[rev-vdW-DF2] SiH4 on an otherwise clean Re(0001) surface, intact molecule, surface coverage 0.95 nm^-2 (remark: partly dissociated, with a bond stretched by over 18%): shortest Si-Re bond length between adsorbate and surface = 2.48 Å